C (carbon) [Fd$\bar{3}$m], (110) plane strained biaxially by -1.2%; DFT (LDA); strain energy: 6.834 meV per atom; direction-averaged in-plane stress σ$_{ip}$ (positive for tension): -16.37 GPa
Li$_{2}$O (lithium oxide) [P4$_{2}$/mnm], (001) plane strained biaxially by +2%; WC; strain energy: 2.939 meV per atom; direction-averaged in-plane stress σ$_{ip}$ (positive for tension): 2.477 GPa
HgCd$_{2}$Se$_{3}$ [Cc], (001) plane strained biaxially by -1.5%; Stillinger-Weber (force field); strain energy: 4.194 meV per atom; direction-averaged in-plane stress σ$_{ip}$ (positive for tension): -1.641 GPa
Si$_{4}$C$_{3}$Ge [P$\bar{4}$3m], (001) plane strained biaxially by +1.5%; DFT (LDA); strain energy: 5.344 meV per atom; direction-averaged in-plane stress σ$_{ip}$ (positive for tension): 4.610 GPa
GaBP$_{2}$ [P3m1], +3% equibiaxial strain in (0001), other strain components zero; DFT (LDA); strain energy: 22.57 meV per atom; direction-averaged in-plane stress σ$_{ip}$ (positive for tension): 7.405 GPa
K$_{2}$RbH$_{2}$F [I4/mmm], +1.5% equibiaxial strain in (001), other strain components zero; DFT (LDA); strain energy: 1.825 meV per atom; direction-averaged in-plane stress σ$_{ip}$ (positive for tension): 0.939 GPa
Ga$_{2}$Li$_{2}$Se$_{3}$Te [C2], +2% equibiaxial strain in (010), other strain components zero; DFT-r2SCAN; strain energy: 5.106 meV per atom; direction-averaged in-plane stress σ$_{ip}$ (positive for tension): 1.570 GPa
CaIn$_{2}$O$_{4}$ (calcium indate) [Cmcm], +1.5% equibiaxial strain in (100), other strain components zero; DFT-PBEsol; strain energy: 6.117 meV per atom; direction-averaged in-plane stress σ$_{ip}$ (positive for tension): 5.022 GPa
SnSrK$_{2}$Te$_{4}$ [I$\bar{4}$2m], under uniaxial strain of -0.75% in the [100] direction; DFT (LDA); strain energy: 0.225 meV per atom; σ (uniaxial, tension positive): -0.265 GPa
Zr3AgZn2 [P4/mmm], +0.8% biaxial strain in the (001) plane; PET-MAD-S 1.6 (machine-learned potential); strain energy: 0.207 meV per atom; direction-averaged in-plane stress σ$_{ip}$ (positive for tension): 0.200 GPa
Al$_{4}$CdAs$_{4}$S [R3m], (0001) plane strained biaxially by -0.75%; DFT-r2SCAN; strain energy: 1.361 meV per atom; direction-averaged in-plane stress σ$_{ip}$ (positive for tension): -1.206 GPa
Mg$_{3}$BN$_{3}$ (magnesium boron nitride) [P4/mmm], (001) plane strained biaxially by +1.5%; DFT (LDA); strain energy: 4.402 meV per atom; direction-averaged in-plane stress σ$_{ip}$ (positive for tension): 4.044 GPa
MgO (magnesium oxide) [P3m1], strained +3.6% in shear between [1$\bar{1}$00] and [11$\bar{2}$0]; AM05; strain energy: 2.021 meV per atom; shear stress: 1.430 GPa
Fe$_{3}$Cd$_{2}$Si [R$\bar{3}$m], (0001) plane strained biaxially by +1.6%; mBEEF (remark: doubtful); strain energy: 3.869 meV per atom
Ga$_{5}$P$_{4}$Sb [Imm2], (100) plane strained biaxially by +1%; DFT (LDA); strain energy: 2.303 meV per atom; direction-averaged in-plane stress σ$_{ip}$ (positive for tension): 1.739 GPa
ZnGeN$_{2}$ (zinc germanium nitride) [I$\bar{4}$2d], (001) plane strained biaxially by -0.5%; DFT-r2SCAN; strain energy: 0.477 meV per atom; direction-averaged in-plane stress σ$_{ip}$ (positive for tension): -1.226 GPa
GaAlSSe2 [Cc], -1.5% biaxial strain in the (001) plane; DFT (LDA); strain energy: 3.420 meV per atom; direction-averaged in-plane stress σ$_{ip}$ (positive for tension): -1.573 GPa
L12 Pd$_{3}$Ti, [111] axis strained by +3%, remaining dimensions unchanged; DFT-r2SCAN; strain energy: 13.50 meV per atom; σ (uniaxial, tension positive): 9.374 GPa
BaCaBeSb2 [Cmc21], +1.6% biaxial strain in the (100) plane, other dimensions held; PET-OMat-S (machine-learned potential); strain energy: 3.715 meV per atom; direction-averaged in-plane stress σ$_{ip}$ (positive for tension): 1.200 GPa
Cu$_{2}$NiSc$_{3}$ [Cmmm], (001) plane strained biaxially by -3%; DFT-PBEsol (remark: doubtful); strain energy: 13.66 meV per atom
SnGe$_{3}$Si$_{6}$ [R3m], (0001) plane strained biaxially by +1.2%; DFT (LDA); strain energy: 3.345 meV per atom; direction-averaged in-plane stress σ$_{ip}$ (positive for tension): 2.040 GPa
ZrAg$_{2}$KCsS$_{4}$ [P2], (010) plane strained biaxially by -1.2%; DFT-PBEsol; strain energy: 1.482 meV per atom; direction-averaged in-plane stress σ$_{ip}$ (positive for tension): -0.755 GPa
wurtzite boron arsenide, under uniaxial strain of -4.5% in the [0001] direction; DFT-PBEsol; strain energy: 35.15 meV per atom; σ (uniaxial, tension positive): -18.89 GPa
AlGaSb$_{2}$ [R3m], (0001) plane strained biaxially by +1.2%; DFT-r2SCAN; strain energy: 3.103 meV per atom; direction-averaged in-plane stress σ$_{ip}$ (positive for tension): 1.430 GPa